| compound | space group | theory | remark | result |
|---|---|---|---|---|
| TcCrO4Cl | P-1 | r²SCAN+U | - | electron mass (at 3° from b) 6.3 m_e; electron mass (at 17° from a) 11 m_e; electron mass (at 11° from the normal to the ab plane) 37 m_e |
| CrTlP2O7 | P21/c | r²SCAN+U | - | electron density of states mass 7.2 m_e; effective density of conduction states at 300 K 4.8e+20 per cm³; distance to the next conduction band of its spin 0.00 eV; hole mass 19 m_e; hole density of states mass 15 m_e; effective density of valence states at 300 K 1.5e+21 per cm³ |
| Ga2ZnCu5 | I4/mmm | DFT-r2SCAN | - | nearest neighbours (Cu–Cu) 2.56 Å; nearest neighbours (Cu–Ga) 2.56 Å; nearest neighbours (Cu–Zn) 2.56 Å |
| CuGdEuO4 | I4mm | r²SCAN shifted to the HSE06 gap | - | calculated onset above band gap 0.59 eV; onset of direct absorption at 10 per μm 3.55 eV; direct absorption at 589 nm 0.00 per μm; efficiency of an ideal solar cell 0.5 μm thick by direct absorption 3.1 % |
| dibasic lead sulfate | P21/m | r²SCAN+rVV10 shifted to the HSE06 gap | - | refractive index at 589 nm (perpendicular to the ab plane) 2.09; refractive index at 589 nm (along a) 2.20; refractive index at 589 nm (along b) 2.20 |
| Co6MoV | P-6m2 | DFT-r2SCAN | - | permittivity at 633 nm (ε1) 1.7; permittivity at 633 nm (ε2) 64 |
| Na2Ca3PbO6 | C2/m | DFT-r2SCAN | - | electron density of states mass 0.46 m_e; effective density of conduction states at 300 K 7.9e+18 per cm³; distance to the next conduction band 4.71 eV; hole mass 3.1 m_e; hole density of states mass 8.3 m_e; effective density of valence states at 300 K 6e+20 per cm³ |
| In3Na2KCl6 | C2/m | r²SCAN+rVV10 | - | volume 27.9 Å³ per atom |
| Mo3W2V2 | C2/m | DFT-r2SCAN | - | mean Bader basin volume (V) 10.9 Å³; mean Bader basin volume (W) 18.1 Å³; mean Bader basin volume (Mo) 15.7 Å³ |
| NaSiH3 | Pnma | DFT-r2SCAN | - | electrons per atom (filled shells, Si 3p) 2.9; band centre from the valence band top (filled shells, Si 3p) -3.19 eV; electrons per atom (filled shells, H 1s) 1.2; band centre from the valence band top (filled shells, H 1s) -5.21 eV |
| CrPdLaO6 | P-31c | DFT-r2SCAN | - | elastic constant (C11) 256 GPa; elastic constant (C12) 146 GPa; elastic constant (C13) 104 GPa; elastic constant (C33) 174 GPa; elastic constant (C44) 48.2 GPa; elastic constant (C15) 23.1 GPa |
| La2W3O12 | C2/c | GW (G₀W₀@r²SCAN) | - | calculated band gap 6.02 eV |
| neptunium trifluoride | P63/mmc | r²SCAN+U | - | volume 13.5 Å³ per atom |
| Cu5Bi2B4O14 | P-1 | DFT-r2SCAN | - | mean electron effective mass 15.00 electron masses |
| NpScBa2S6 | P21/c | r²SCAN+rVV10 | - | electrons per atom (filled shells, S 3p) 4.8; band centre from the valence band top (filled shells, S 3p) -1.95 eV |
| ordered Ba0.75Ca0.25S | Cmmm | r²SCAN+rVV10 | - | hole mass (along b) 0.76 m_e; hole mass (along a) 0.89 m_e; hole mass (along c) 0.92 m_e |
| RuCo3Sc2 | R-3m | DFT-r2SCAN | - | unscreened plasma energy of free electrons 3.75 eV; least unscreened plasma energy over polarisations 3.40 eV; lowest plasmon 9.27 eV; plasmonic quality −ε1/ε2 at 633 nm 0.09; sunlight absorbed by an opaque piece 37 %; daylight through a 10 nm film 17 % |
| Ra2PbThO6 | R-3 | DFT-r2SCAN | - | mean Bader basin volume (Ra) 27.3 Å³; mean Bader basin volume (Pb) 13.7 Å³; mean Bader basin volume (Th) 17.2 Å³; mean Bader basin volume (O) 15.1 Å³ |
| Zn5Cu6Mg | Cmmm | DFT-r2SCAN | - | states at the Fermi level per eV per atom of its element (Cu 3d) 0.063; states at the Fermi level per eV per atom of its element (Zn 3d) 0.006 |
| Mg4Co7Sb6 | Im-3m | DFT-r2SCAN | - | electrons per atom (filled shells, Co 3d) 8.1; band centre from the Fermi level (filled shells, Co 3d) -1.66 eV; electrons per atom (filled shells, Sb 5s) 1.7; band centre from the Fermi level (filled shells, Sb 5s) -10.23 eV; electrons per atom (filled shells, Sb 5p) 3.9; band centre from the Fermi level (filled shells, Sb 5p) -4.08 eV |
| Rh2PdLi2O6 | C2/m | DFT-r2SCAN | - | energy above hull 69 meV/atom; cohesive energy 4.37 eV/atom; density 6.16 g/cm³ |
| CuRh4Sc3 | R-3m | DFT-r2SCAN | - | absorption of a small sphere in water (400 to 700 nm) 17 μm²/μm³; absorption of a small sphere in water (700 to 1350 nm) 4.7 μm²/μm³ |
| LiGaN4H8 | P21 | r²SCAN+rVV10 | - | electrons per atom (filled shells, H 1s) 0.4; band centre from the valence band top (filled shells, H 1s) -5.65 eV |
| ZnCuLa | P-62m | DFT-r2SCAN | - | plasma frequency 3.80 eV; rms Fermi velocity 3.74 ×10⁵ m/s; resistivity times mean free path 13.7 ×10⁻¹⁶ Ω m²; lowest plasma frequency 3.24 eV; highest plasma frequency 4.71 eV; resistivity times mean free path along best axis 9.37 ×10⁻¹⁶ Ω m² |
| ZrHfP | Pnma | DFT-r2SCAN | metallic, and in good metals electrons carry most of the heat | bulk over shear modulus 1.79; longitudinal sound speed 5.13 km/s; transverse sound speed 2.90 km/s; mean sound speed 3.23 km/s; Debye temperature 364 K; minimum lattice thermal conductivity 0.87 W/(m K) |
| CoZnAg2F6 | P21/c | r²SCAN+U | - | electrons per atom (filled shells, Ag 4d) 10; band centre from the valence band top (filled shells, Ag 4d) -0.68 eV; electrons per atom (filled shells, Zn 3d) 10; band centre from the valence band top (filled shells, Zn 3d) -4.12 eV; electrons per atom (filled shells, Co 3d) 7.1; band centre from the valence band top (filled shells, Co 3d) -2.14 eV |
| CsKAgBr3 | P21/m | r²SCAN+rVV10 | - | field gradient Vzz (Cs) -3.62 ×10²¹ V/m²; field gradient's asymmetry (Cs) 0.89; quadrupole coupling size (Cs) 0.300 MHz; highest NQR line (Cs) 0.059 MHz; field gradient Vzz (K) 0.34 ×10²¹ V/m²; field gradient's asymmetry (K) 0.31 |
| omega-tungsten diboride | - | DFT-r2SCAN | metallic, and in good metals electrons carry most of the heat | electronic thermal conductivity by Wiedemann Franz at 300 K 64 W/(m K); bulk over shear modulus 1.41; longitudinal sound speed 7.26 km/s; transverse sound speed 4.39 km/s; mean sound speed 4.85 km/s; Debye temperature 690 K; minimum lattice thermal conductivity 2.0 W/(m K) |
| Ga2PtRh3 | Pmc21 | DFT-r2SCAN | - | calculated band gap with spin-orbit coupling 0.00 eV |
| ZnPtMnCr | F-43m | DFT-r2SCAN | - | states at the Fermi level per eV per atom of its element (Cr 3d) 0.85; states at the Fermi level per eV per atom of its element (Mn 3d) 0.23; states at the Fermi level per eV per atom of its element (Pt 5d) 0.22; states at the Fermi level per eV per atom of its element (Zn 3d) 0.007 |
| C18H26 | P-1 | r²SCAN+rVV10 | - | mean electron effective mass 2.00 electron masses |
| EuOsRhB2 | F222 | DFT-r2SCAN | - | plasma frequency 2.52 eV; rms Fermi velocity 2.14 ×10⁵ m/s; resistivity times mean free path 24.3 ×10⁻¹⁶ Ω m²; lowest plasma frequency 1.74 eV; highest plasma frequency 3.00 eV; resistivity times mean free path along best axis 20.1 ×10⁻¹⁶ Ω m² |